InAl2N3 (space group Cmc21), +2% biaxial strain in the (001) plane by GLLB-SC -> hole effective mass m_h* harmonically averaged over directions 0.688 mₑ